Simulation summary

cobalt manganese oxide CoMn4O8 (R-3m) by r2SCAN+U -> Nv at 300 K 1.2e+20 cm⁻³, VB1–VB2 splitting in the spin channel of the VBM 0.20 eV, absolute VBM↑–VBM↓ separation 0.33 eV
MnAlTeO6 (C2/c) by r2SCAN+U -> Nv at 300 K 6.5e+19 cm⁻³, VB1–VB2 splitting in the spin channel of the VBM 0.17 eV, absolute VBM↑–VBM↓ separation 0.34 eV